First-principles data

Compound & Symmetry & Case & Theory & Remark & Result & experimental value \\
\hline
In3GaTe4 & I-42m & - & r2SCAN+rVV10 & - & calculated E$_{gap}$ 0.00 eV & - \\
Ga$_{3}$Cu$_{2}$Ca & P6/mmm, no. 191 & - & DFT-r2SCAN & - & atomic volume 16.5 Å3/atom & - \\
zinc-blende beryllium monosulfide & F$\bar{4}$3m, no. 216 & - & DFT-r2SCAN & - & bulk modulus 97 GPa & bulk modulus 105 GPa \\
PdNdI & P$\bar{3}$m1, no. 164 & - & r2SCAN+rVV10 & 4f moments left out & magnetization M 0.00 μB per atom & - \\
Tl$_2$ZnSnS$_4$ & I-42m & - & r2SCAN+rVV10 & - & magnetization M 0.00 μB per atom & - \\
aluminium monosulfide (AlS) & R3m, no. 160 & - & r2SCAN+D4 & - & calculated minimum vertical gap of the isolated monolayer minus its band gap 0.68 eV; single-layer E$_{vac}$ − E$_{VBM}$ (E$_{vac}$ − E$_{F}$ for a metal) 6.39 eV; work function difference ΔΦ between the two faces of a free-standing layer 0.00 eV; calculated E$_{g}$(monolayer) − E$_{g}$(bulk) 0.58 eV; areal magnetization of an isolated monolayer 0 μB per nm² & - \\
Mg$_{8}$Sc$_{3}$ & R$\bar{3}$m, no. 166 & - & r2SCAN+rVV10 & - & atomic volume 22.5 Å3/atom & - \\
Ru$_{2}$Ba$_{3}$O$_{9}$ & R$\bar{3}$c, no. 167 & - & DFT-r2SCAN & - & largest atomic magnetic moment 0.94 μB; magnetic polarization J 0.23 T; abs((N_↑ − N_↓)/(N_↑ + N_↓)) at E$_{F}$ 100 %; energy advantage of parallel spin alignment over the best alternative arrangement 9 meV per magnetic atom & - \\
ZnCdMg$_{2}$O$_{4}$(110) surface & Pmn2$_{1}$, no. 31 & - & DFT-r2SCAN & - & surface energy γ 1.22 J/m² & - \\
In$_{4}$Rh$_{2}$Zr$_{5}$ & Pbam, no. 55 & - & DFT-r2SCAN & - & bulk modulus 119 GPa & - \\
wurtzite cadmium monosulfide & - & temperature: 300 & r2SCAN+rVV10 & - & lattice contribution to the thermal conductivity at room temperature, maximized over direction (Boltzmann equation, r2SCAN functional) 10.77 W/m-K; mean κ$_{lat}$ at room temperature with no phonon–isotope scattering (r2SCAN phonon BTE) 10.78 W/m-K; 4-phonon to total scattering rate ratio for heat-carrying modes (phonon BTE, r2SCAN, 300 K) 39.3 %; thermal-conductivity-weighted median phonon mean free path at room temperature from r2SCAN BTE calculations 87.0 nm; κ$_{L}$ along a at room temperature (BTE, r2SCAN) 10.12 W/m-K; κ$_{lat}$,b (300 K, BTE, r2SCAN) 10.12 W/m-K & thermal conductivity 14 W/(m K) (greenockite, in the basal plane) \\
CuInSiTe4 & I-4 & temperature: 300 & r2SCAN+rVV10 & - & lattice contribution to the thermal conductivity at room temperature, maximized over direction (Boltzmann equation, r2SCAN functional) 4.55 W/m-K; mean κ$_{lat}$ at room temperature with no phonon–isotope scattering (r2SCAN phonon BTE) 4.06 W/m-K; 4-phonon to total scattering rate ratio for heat-carrying modes (phonon BTE, r2SCAN, 300 K) 9.5 %; thermal-conductivity-weighted median phonon mean free path at room temperature from r2SCAN BTE calculations 59.1 nm; κ$_{L}$ along a at room temperature (BTE, r2SCAN) 4.55 W/m-K; κ$_{lat}$,b (300 K, BTE, r2SCAN) 4.55 W/m-K & - \\
Zn$_{2}$PtTi & Fm$\bar{3}$m, no. 225 & wavelength: 300, thickness: 10 & PBEsol, from the optical spectrum & - & ω$_{p}$,intra 2.77 eV & - \\
PtMgGd$_{2}$O$_{6}$ & P2$_{1}$/c, no. 14 & - & DFT-r2SCAN & - & bulk modulus 177 GPa & - \\
ordered ScSb$_{0.5}$P$_{0.5}$ & P6$_{3}$/mmc, no. 194 & - & r2SCAN+rVV10, with independent particles & - & k (film, λ = 193 nm) 2.03; film RI at 193 nm 1.73 & - \\
ordered Ta$_{0.5}$Nb$_{0.5}$O$_{2}$ & I4$_{1}$, no. 80 & - & the RPA on the rivals' mixture (on r2SCAN's orbitals) & - & E$_{RPA}$(compound) − E$_{RPA}$(competing phases) 43 meV per atom & - \\